Computed values

Task: estimate the r2SCAN+rVV10 result for initially bare rutile TiO2(110), after adsorbing 5.2 HBr per nm² (1.15 nm² cell) (remark: from a provisional projection; sensitive to the slab's thickness).
Answer: mean ICOHP of the intact back bonds to Ti before the modification (surface O bonded to 1 H of the added atoms) -6.06 eV and mean ICOHP of the intact back bonds to Ti after the modification (surface O bonded to 1 H of the added atoms) -3.71 eV